DFT results

ordered NbS₀.₇₅Se₁.₂₅ (space group P3m1) by PBE+D3(BJ) (remark: doubtful) → D(E) averaged from about 0.4 eV below to about 0.4 eV above EF 0.710 states/eV per atom
α-quartz SiO₂, (0001) slab, 9.1 Å thin film by CHGNet 0.3.0 (machine-learned potential) → surface formation energy 2.17 J/m^2 [expt.: SiO2 (quartz, P3121): mean surface energy = 0.78 J/m² (powder)]